Computed values

Compound, Space group, Theory, Remark, E_f [eV/atom]
Ti5Ta, P-62m, optB88-vdW, doubtful: it includes the strain energy of another functional's geometry, 0.1
In3Sc4N7, R-3m, PET-OMat-S (machine-learned potential), -, -1.0